First-principles data

- Sr2NbN3 (space group C2/c), (001) surface, 6.2 Å film: sX-LDA theoretical energy band gap 2.0 eV
- Ca2MoO5 (space group #107): rev-vdW-DF2 atomic volume 17 Å3/atom
- Ti2TaCo3 (101) (space group #123), 8.2 Å thin film: HSE06 theoretical energy band gap 0.0 eV
- PtPd4Ni4 (space group I4/mmm), (100) surface, 8.0 Å film: r2SCAN (remark: doubtful: it includes the strain energy of another functional's geometry) surface energy per unit area 1.9 J m⁻²
- WRh2 (010) (space group #62), 4.3 Å thin film: PBEsol vacuum work function 5.1 eV
- Pb5STe4 (space group R-3m), (11-20) surface, 6.7 Å film: HSE06 theoretical energy band gap 0.4 eV
- TaVMo2S6Se2 (space group #6): PBEsol (remark: doubtful: it includes the strain energy of another functional's geometry) enthalpy of mixing ΔH_mix from the R3m end members TaMoS3Se and VMoS3Se 2.560 meV per atom
- Rb4IrO4 (100) (space group #87), 4.1 Å thin film: HSE06 (remark: not the ground state) theoretical energy band gap 1.0 eV
- Ag4TeS5 (space group #87): PET-OMat-S (machine-learned potential) elastic stiffness coefficient c44 18.15 GPa, highest Γ-point phonon frequency of the simulation cell 237.0 cm^-1, Poisson's ratio (Hill) 0.367, polycrystalline P-wave velocity 3.645 km s⁻¹, speed of sound (shear waves, polycrystal) 1.673 km s⁻¹, Debye temperature ΘD from the average sound velocity 207.7 K
- W2SeTe3 (space group P2/m): r²SCAN+rVV10 cell length a 6.016 Å, b lattice parameter 3.477 Å, length of lattice vector c 14.03 Å, density ρ 9.385 g/cc, mean nearest-neighbour distance 2.628 Å, conventional-cell β 90.95 degrees
- ScPd2Ni (space group P4/mmm): HSE06 (remark: doubtful: it includes the strain energy of another functional's geometry) ΔHf -0.8 eV/atom
- NbNiSi2 (space group P4/nmm), neutral Si-on-Nb antisite, 32-atom cell: HSE06 density of states within about 0.4 eV of the Fermi energy 0.274 states/eV per atom, spin polarization around the Fermi energy -15.47 %, highest spin moment of any atom 0.555 Bohr magnetons
- Y6TaO12 (space group R-3): MACE-MPA-0 (machine-learned potential) ΔHf -3.6 eV/atom
- HfZrNb2Si2 (space group #107): PBEsol theoretical energy band gap 0.0 eV
- Ti5C3P2 (space group R-3m), neutral P-on-C antisite (site 2 of 2), 40-atom cell: PBEsol density of states within about 0.4 eV of the Fermi energy 0.431 states/eV per atom
- GaAlS2Se (space group Cm), Pb substituting for Al, 1 in 6: PBEsol (remark: doubtful) substitution energy E_sub 2.6 eV
- EuBrI (space group #62), neutral I vacancy (V(I)), relative to the pure elements, supercell of 24 atoms: SevenNet-l3i5 (machine-learned potential) energy of formation 1.7 eV
- FeNi5P (space group P4/mmm), neutral P-on-Ni antisite (11-fold site), 28-atom cell, from the pure elements: r2SCAN energy of formation 1.2 eV
- Ti3TaW4 (100) (space group #35), 6.3 Å thin film: r2SCAN mean nearest-neighbour distance 2.599 Å, vertical distance between the film's topmost and bottommost nuclei 4.850 Å, shortest interatomic contact 2.551 Å
- Ti2Nb3CN4 (space group #187), neutral Ti vacancy (V(Ti)), relative to the pure elements, supercell of 40 atoms: revTPSS (remark: doubtful: it includes the strain energy of another functional's geometry) energy of formation 3.9 eV
- Fe4Pt5 (110) (space group #139), 17.0 Å thin film: PBEsol surface energy per unit area 2.6 J m⁻²
- Y2GeCl2 (space group R-3m), sheet, 1 layer: vdW-DF ionization energy 4.2 eV
- RuTlOCl4, S substituting for Cl in a sheet, 1 in 16: HISS (remark: doubtful) vacuum work function 7.3 eV
- La2RhAs2 (space group P63/mmc), (10-10) surface, 11.0 Å film: HSE06 (remark: doubtful: it includes the strain energy of another functional's geometry) surface energy per unit area 1.2 J m⁻²